Calculations on holes in NaBa4Bi3O12 [Im-3m] with HSE06 + SOC yield a S (300 K, doping 1e+18 cm⁻³) of 797 uV/K, a S (300 K, doping 1e+19 cm⁻³) of 599 uV/K, a S (300 K, doping 1e+20 cm⁻³) of 400 uV/K and a S (300 K, doping 1e+21 cm⁻³) of 201 uV/K.
Calculations on holes in ZnS [P63mc] with r2SCAN + SOC yield a S (300 K, doping 1e+18 cm⁻³) of 561 uV/K, a S (300 K, doping 1e+19 cm⁻³) of 366 uV/K, a S (300 K, doping 1e+20 cm⁻³) of 192 uV/K and a S (300 K, doping 1e+21 cm⁻³) of 66 uV/K.
Calculations on hole-type charge carriers in monoclinic Ba2Mg2As3 [C2/m, #12] with r2SCAN + SOC (remark: The undoped crystal's own electrons and holes change the coefficient by 10 μV/K or more up to 10¹⁸ per cm³ at 600 K and up to 10¹⁹ at 900 K, and the second set's often at heavier doping and lower temperature too. Those values hang on the gap, and on giving electrons and holes the same relaxation time. r2SCAN usually makes a gap too narrow) yield a S (300 K, doping 1e+21 cm⁻³) of 2 uV/K.
Calculations on electron carriers in fibrous red phosphorus (P) with HSE06 + SOC yield a S (300 K, doping 1e+21 cm⁻³) of -69 uV/K.
Calculations on hole-type charge carriers in tetragonal NaZnAs [P4/nmm, #129] with HSE06 + SOC yield a S (300 K, doping 1e+18 cm⁻³) of 449 uV/K, a S (300 K, doping 1e+19 cm⁻³) of 273 uV/K, a S (300 K, doping 1e+20 cm⁻³) of 152 uV/K and a S (300 K, doping 1e+21 cm⁻³) of 56 uV/K.
Calculations on hole-type charge carriers in trigonal Sr5Nb4O15 [P-3c1, #165] with HSE06 + SOC (remark: The holes are so heavy that they may hop rather than move in bands, which the calculation assumes) yield a S (300 K, doping 1e+18 cm⁻³) of 780 uV/K, a S (300 K, doping 1e+19 cm⁻³) of 581 uV/K, a S (300 K, doping 1e+20 cm⁻³) of 383 uV/K and a S (300 K, doping 1e+21 cm⁻³) of 183 uV/K.
With HSE06 + SOC, we obtain for hole-type charge carriers in monoclinic C8H7CuO2S [Pc, #7] a S (300 K, doping 1e+18 cm⁻³) of 490 uV/K, a S (300 K, doping 1e+19 cm⁻³) of 291 uV/K and a S (300 K, doping 1e+20 cm⁻³) of 98 uV/K.
With r2SCAN + SOC, we obtain for electron carriers in monoclinic Ba3Sr2Si2N6 [C2/c, #15] a S (300 K, doping 1e+21 cm⁻³) of -23 uV/K.
With HSE06 + SOC, we obtain for electron carriers in Hf2TlC MAX phase a S (300 K, doping 1e+20 cm⁻³) of 1 uV/K.
With HSE, we obtain for electrons in Sm3AlC [Pm-3m] a S (300 K, doping 1e+18 cm⁻³) of 3 uV/K, a S (300 K, doping 1e+19 cm⁻³) of 0 uV/K, a S (300 K, doping 1e+20 cm⁻³) of -30 uV/K and a S (300 K, doping 1e+21 cm⁻³) of -41 uV/K.
With HSE06 + SOC, we obtain for hole-type charge carriers in trigonal Bi4SiSe7 [P-3m1, #164] a S (300 K, doping 1e+21 cm⁻³) of 77 uV/K.
Calculations on electrons in Zn4InAs3 [R-3m] with HSE06 + SOC yield a S (300 K, doping 1e+19 cm⁻³) of -6 uV/K.
Calculations on electron carriers in orthorhombic Ba2Sn [Pnma, #62] with r2SCAN + SOC (remark: The undoped crystal's own electrons and holes change the coefficient by 10 μV/K or more up to 10¹⁹ per cm³ at 600 K and up to 10¹⁹ at 900 K, and the second set's often at heavier doping and lower temperature too. Those values hang on the gap, and on giving electrons and holes the same relaxation time. r2SCAN usually makes a gap too narrow. HSE06 gives these bands a gap of 0.38 eV) yield a S (300 K, doping 1e+21 cm⁻³) of -37 uV/K.
With r2SCAN + SOC, we obtain for hole-type charge carriers in triclinic CsS3 [P-1, #2] a S (300 K, doping 1e+21 cm⁻³) of 51 uV/K.
With HSE06 + SOC, we obtain for holes in YTeO3(NO3) [Cmce] a S (300 K, doping 1e+21 cm⁻³) of 75 uV/K.
Calculations on electrons in La(SeO3)F [P21/m] with HSE06 + SOC yield a S (300 K, doping 1e+18 cm⁻³) of -653 uV/K, a S (300 K, doping 1e+19 cm⁻³) of -456 uV/K, a S (300 K, doping 1e+20 cm⁻³) of -262 uV/K and a S (300 K, doping 1e+21 cm⁻³) of -102 uV/K.
Calculations on holes in In4Se3S [P63mc] with r2SCAN + SOC (remark: The undoped crystal's own electrons and holes change the coefficient by 10 μV/K or more up to 10¹⁸ per cm³ at 900 K, and the second set's often at heavier doping and lower temperature too. Those values hang on the gap, and on giving electrons and holes the same relaxation time. r2SCAN usually makes a gap too narrow. HSE06 gives these bands a gap of 1.25 eV) yield a S (300 K, doping 1e+21 cm⁻³) of 18 uV/K.
Calculations on hole-type charge carriers in monoclinic LaPdScSe3 [P21/m, #11] with r2SCAN + SOC (remark: The undoped crystal's own electrons and holes change the coefficient by 10 μV/K or more up to 10²⁰ per cm³ at 300 K, up to 10²⁰ at 600 K and up to 10²⁰ at 900 K, and the second set's often at heavier doping and lower temperature too. Those values, of which some even have their sign reversed, hang on the overlap, and on giving electrons and holes the same relaxation time. r2SCAN can close a real gap. HSE06 gives these bands a gap of 0.21 eV) yield a S (300 K, doping 1e+21 cm⁻³) of 4 uV/K.
With r2SCAN + SOC, we obtain for hole-type charge carriers in monoclinic Ir4Si5 [P21/m, #11] (remark: The undoped crystal's own electrons and holes change the coefficient by 10 μV/K or more up to 10²¹ per cm³ at 300 K, up to 10²¹ at 600 K and up to 10²¹ at 900 K, and the second set's often at heavier doping and lower temperature too. Those values, of which some even have their sign reversed, hang on the overlap, and on giving electrons and holes the same relaxation time. HSE06 gives these bands no gap) a S (300 K, doping 1e+21 cm⁻³) of -2 uV/K.
Calculations on hole-type charge carriers in orthorhombic SrAlO(BO3) [Pccn, #56] with HSE06 + SOC (remark: The holes are so heavy that they may hop rather than move in bands, which the calculation assumes) yield a S (300 K, doping 1e+21 cm⁻³) of 178 uV/K.
Calculations on electron carriers in orthorhombic BiB3O6 [Pca21, #29] with r2SCAN + SOC yield a S (300 K, doping 1e+18 cm⁻³) of -608 uV/K, a S (300 K, doping 1e+19 cm⁻³) of -409 uV/K, a S (300 K, doping 1e+20 cm⁻³) of -212 uV/K and a S (300 K, doping 1e+21 cm⁻³) of -54 uV/K.
Calculations on hole-type charge carriers in monoclinic InSiS3 [C2/m, #12] with HSE06 + SOC yield a S (300 K, doping 1e+18 cm⁻³) of 656 uV/K, a S (300 K, doping 1e+19 cm⁻³) of 458 uV/K, a S (300 K, doping 1e+20 cm⁻³) of 266 uV/K and a S (300 K, doping 1e+21 cm⁻³) of 93 uV/K.
Calculations on electron carriers in monoclinic CaAl4Si2O10(OH)2 [Cc, #9] with r2SCAN + SOC yield a S (300 K, doping 1e+18 cm⁻³) of -388 uV/K, a S (300 K, doping 1e+19 cm⁻³) of -199 uV/K and a S (300 K, doping 1e+20 cm⁻³) of -60 uV/K.
With HSE06 + SOC, we obtain for holes in Li4Ba3Sb4 [Immm] a S (300 K, doping 1e+18 cm⁻³) of -5 uV/K.
With r2SCAN + SOC, we obtain for electron carriers in hexagonal Zn2InGaO5 [P63/mmc, #194] a S (300 K, doping 1e+20 cm⁻³) of -33 uV/K.
With r2SCAN + SOC, we obtain for hole-type charge carriers in orthorhombic IrSe2 [Pnma, #62] (remark: The undoped crystal's own electrons and holes change the coefficient by 10 μV/K or more up to 10²¹ per cm³ at 300 K, up to 10²¹ at 600 K and up to 10²¹ at 900 K, and the second set's often at heavier doping and lower temperature too. Those values hang on the overlap, and on giving electrons and holes the same relaxation time. r2SCAN can close a real gap) a S (300 K, doping 1e+18 cm⁻³) of 17 uV/K.
With r2SCAN + SOC, we obtain for hole-type charge carriers in orthorhombic Sr8Cu3In4N5 [Immm, #71] (remark: The undoped crystal's own electrons and holes change the coefficient by 10 μV/K or more up to 10²⁰ per cm³ at 300 K, up to 10²¹ at 600 K and up to 10²¹ at 900 K, and the second set's often at heavier doping and lower temperature too. Those values, of which some even have their sign reversed, hang on the overlap, and on giving electrons and holes the same relaxation time. r2SCAN can close a real gap) a S (300 K, doping 1e+18 cm⁻³) of -10 uV/K, a S (300 K, doping 1e+19 cm⁻³) of -10 uV/K and a S (300 K, doping 1e+20 cm⁻³) of -7 uV/K.
Calculations on electrons in La5B4N9 [Pbcm] with r2SCAN + SOC yield a S (300 K, doping 1e+21 cm⁻³) of -59 uV/K.
With r2SCAN + SOC, we obtain for electron carriers in hexagonal K5AuP2 [P63/mmc, #194] (remark: The undoped crystal's own electrons and holes change the coefficient by 10 μV/K or more up to 10¹⁸ per cm³ at 900 K, and the second set's often at heavier doping and lower temperature too. Those values hang on the gap, and on giving electrons and holes the same relaxation time. r2SCAN usually makes a gap too narrow. HSE06 gives these bands a gap of 1.23 eV) a S (300 K, doping 1e+20 cm⁻³) of -50 uV/K.
Calculations on electron carriers in tetragonal LaSe2 [P4/nmm, #129] with r2SCAN + SOC (remark: The undoped crystal's own electrons and holes change the coefficient by 10 μV/K or more up to 10²¹ per cm³ at 300 K, up to 10²¹ at 600 K and up to 10²¹ at 900 K, and the second set's often at heavier doping and lower temperature too. Those values, of which some even have their sign reversed, hang on the overlap, and on giving electrons and holes the same relaxation time. r2SCAN can close a real gap) yield a S (300 K, doping 1e+18 cm⁻³) of 1 uV/K, a S (300 K, doping 1e+19 cm⁻³) of 1 uV/K and a S (300 K, doping 1e+20 cm⁻³) of 1 uV/K.
Calculations on hole-type charge carriers in orthorhombic Ca3Sn2O7 [Cmcm, #63] with HSE06 + SOC yield a S (300 K, doping 1e+18 cm⁻³) of 625 uV/K, a S (300 K, doping 1e+19 cm⁻³) of 428 uV/K, a S (300 K, doping 1e+20 cm⁻³) of 235 uV/K and a S (300 K, doping 1e+21 cm⁻³) of 84 uV/K.
Calculations on holes in Sr3P4O13 [P-1] with HSE06 + SOC (remark: The holes are so heavy that they may hop rather than move in bands, which the calculation assumes) yield a S (300 K, doping 1e+21 cm⁻³) of 115 uV/K.